Formula; Symmetry; System; Method; Remark; Result
rock-salt YSe; Fm-3m; r2SCAN structure; LAK + Boltzmann transport with a constant mean free path; "the same calculation in r2SCAN missed its lab check; the lattice has imaginary phonons at 295 K in one or more functionals"; "apparent carrier density from the size of the mean Hall coefficient at 295 K 2.61 ×10²² cm⁻³; Hall mobility at 295 K per nm of mean free path 2.24 cm²/(V s)"
Mo(CO)₆ on the (321) surface of molybdenum; -; -; detailed balance with unit sticking on RPBE//rev-vdW-DF2; "the same calculation in rev-vdW-DF2 missed its lab check on binding energies; some starts fell apart, so it may be short-lived"; "log10 of the desorption rate constant in s⁻¹ (200 °C) -6.5; log10 of the desorption rate constant in s⁻¹ (300 °C) -1.9; log10 of the desorption rate constant in s⁻¹ (400 °C) 1.3"
Ru(cyclo[C(CH2CH2)CHCHCHCH])(EtCp) adsorbed on Ru(10-11); -; -; rev-vdW-DF2; "this method missed its lab check; some starts fell apart, so it may be short-lived"; formation energy (against Ru(s), CH4(g) and H2(g)) 10.58 eV
monoclinic ZrO₂; P2₁/c, #14; point defect B_{Zr}, charge state -1, off-site B (interstitial–vacancy-like), free-carrier scattering neglected, defect concentration 1×10²⁰ cm⁻³, directionally averaged; PBEsol (partly with r²SCAN force constants) + T-matrix and Boltzmann transport; "the same calculation in r2SCAN missed its lab check on dopants that give free carriers; the defect's scattering is probably a little low; the host's anharmonic force constants fit less well than usual"; "lattice thermal conductivity at 300 K (free paths limited by boundaries to 20 nm) 4.30 W/(m K); lattice thermal conductivity at 300 K (free paths limited by boundaries to 100 nm) 5.95 W/(m K); lattice thermal conductivity at 300 K (free paths limited by boundaries to 1000 nm) 7.67 W/(m K)"
antiparallel bilayer of CdI2-type PbCl2 on InSe sliding from AbbA BaC to AbbA CbA stacking; -; stacking sequence read from the bottom up, capital letters denote anions, lattice-matched by strain; DFT (LDA); "not checked against measurements; the LDA lacks long-range dispersion"; interlayer binding energy (in AbbA BaC stacking) 8.25 meV/Å²
[Cr(H₃SiO₄)(H₂O)₅]²⁺ dissolved in water; -; "octahedral, quartet, ligand bound by 1 O, protonated at O ×3; ligand, in any protonation state: silicate"; B3LYP-D4/C-PCM with no outer waters; -; "O-H bond length of the most positive H 0.973 Å; zero-point energy 461.3 kJ/mol; coordination number of Cr 6"
α-cristobalite SiO₂(101) surface with 4.9 single silanols/nm²; -; "etch step (*O)3ZrF + HF(g) → (*O)2ZrF2···*OH (HF adding across the Zr-O back bond; Zr in place of the reacting Si atom), 1.63 nm² slab model"; HSE06-D3(BJ)//r²SCAN+rVV10; not checked against measurements; "reaction energy (from the separated reactants to the product) -0.78 eV; reaction energy (from the separated reactants to the product, at the best site found) -1.24 eV"
surface step Ta(CH₃)I₄* + H* ⟶ TaI₄* + CH₄* on Al₃Ta(110) terminated by Al; -; -; optB88-vdW//rev-vdW-DF2; the same calculation in rev-vdW-DF2 missed its lab check; activation barrier from the separately adsorbed reactants 0.74 eV
amorphous phase of In-Ga-Zn-O with 1:3:2 cation stoichiometry; -; "O atom (bonded to 1 In, 1 Ga and 1 Zn; 2.62 Å from the defect) at an O vacancy (charge +2; the missing O was bonded to 2 In and 2 Zn; nearest metals In at 2.0 Å, In at 2.2 Å, Zn at 2.7 Å, Zn at 3.2 Å and Zn at 3.7 Å)"; LAK on r²SCAN geometries; "such values missed their lab check; a learned potential made the glass"; quadrupole coupling C_Q of ¹⁷O 5.76 MHz
gaseous SiClBrI; -; name: bromochloroiodosilyl radical; binary-encounter-Bethe (BEB) theory on Hartree-Fock orbitals with an ωB97M-V threshold; not checked against measurements; "total electron-impact ionization cross section at 10 eV 0.214 Å²; total electron-impact ionization cross section at 12 eV 0.899 Å²; total electron-impact ionization cross section at 15 eV 3.14 Å²; total electron-impact ionization cross section at 20 eV 7.01 Å²; total electron-impact ionization cross section at 30 eV 11.6 Å²; total electron-impact ionization cross section at 50 eV 14.6 Å²"
a-InGaZnO₄ (low density, 5.24 g/cc); -; 96 O atoms, quenched structure 2, no defects; HSE06 on r²SCAN geometries; "such values missed their lab check; a learned potential made the glass"; "mean size of the quadrupole coupling C_Q of ¹⁷O (over all) 4.02 MHz; mean size of the quadrupole coupling C_Q of ¹⁷O (over the 55 bonded to 3 metals) 4.88 MHz; mean size of the quadrupole coupling C_Q of ¹⁷O (over the 41 bonded to 4 metals) 2.87 MHz"
aqueous reaction with reactants SiF₃(CH₃) and H₂O and products CH₄ and SiF₃(OH); -; 1 M in pure H2O, no dissociation, no explicit solvent waters; ωB97M-V/C-PCM//B3LYP-D4; checked against only a few measurements; Gibbs energy of reaction at 25 °C -90.8 kJ/mol
hexagonal V₂CAs; P6₃/mmc, #194; r2SCAN-relaxed structure; r²SCAN+SOC; -; "ballistic conductance per area (across the (0001) plane) 0.751 ×10¹⁵ S/m²; ballistic conductance per area (across the (10-10) plane) 0.592 ×10¹⁵ S/m²; ballistic conductance per area (across the (11-20) plane) 0.591 ×10¹⁵ S/m²; ballistic conductance per area (across the (10-11) plane) 0.600 ×10¹⁵ S/m²"
CH2CHCHC adsorbed on Al-terminated θ-CuAl2(001); -; -; r²SCAN+rVV10//rev-vdW-DF2; the same calculation in rev-vdW-DF2 missed its lab check; formation energy (against CH4(g) and H2(g)) 4.50 eV
otherwise clean GaN(10-10); -; "reaction NH3(g) + CH3* → NH2* + CH4(g) (exchange with a surface group; the molecule's H atom bonds to the surface group's C atom, and the rest of the molecule stays on the surface) at a surface Al atom next to N, a neighbouring N bears H, 1.32 nm² cell"; ωB97M-V//r²SCAN+rVV10; not checked against measurements; "adsorption energy before reaction (negative if bound) -1.70 eV; reaction energy (from the separated reactants to the separated products) -0.84 eV; reaction energy (from the separated reactants to the adsorbed products, before desorption) -1.13 eV; desorption energy of the gaseous product 0.29 eV"
Pca2₁ HfO₂ with 12.5% Y on cation sites and 6.25% F on anion sites; -; fully relaxed, single Hf₂₈Y₄O₆₀F₄ SQS; r²SCAN+rVV10; not checked against measurements; "lattice constant a 5.258 Å; lattice constant b 5.064 Å; lattice constant c 5.100 Å"